Computed values

* threefold-coordinated Si atom bonded to two Si and one O, close to the HfO2/Si(001) interface, 0.6 Å into the Si from interface 2, the lower (001) face of Si against HfO2, total charge 0, reaction: Si• + H2O → Si-OH + H: HISS (remark: one path at one site in one model; the released atom ends up bonded, not free; an end point may not be fully relaxed; the path dips below its start; not checked against measurements) ΔE_IS vs. DB⁰ + H2O(g) -0.29 eV